Formula & System & Functional & Remark & Effective correlation energy U_eff at charge state +1 [eV] \\
\hline
oxygen vacancy near the a-HfO$_2$/a-InGa$_3$Zn$_2$O$_8$ interface & 0.7 Å into the amorphous InGa3Zn2O8 from interface 2, at a site bonded to 1 Ga + 1 Hf + 1 Zn & HSE06 & one site in one model; not converged with the cell's size; a lower structure may be missing; this method missed its lab check & -1.31 \\